We ran optB86b-vdW on thortveitite (Sc<sub>2</sub>Si<sub>2</sub>O<sub>7</sub>) (under uniaxial strain of +0.5% in the [001] direction) and found that its energy relative to the unstrained cell is 0.119 meV/atom and its uniaxial stress, positive in tension is 0.825 GPa. We ran DFT (r2SCAN) on wurtzite CdS (P63mc) (+2% uniaxial strain along [0001], other dimensions held) and found that its energy relative to the unstrained cell is 2.945 meV/atom and its uniaxial stress, positive in tension is 1.842 GPa.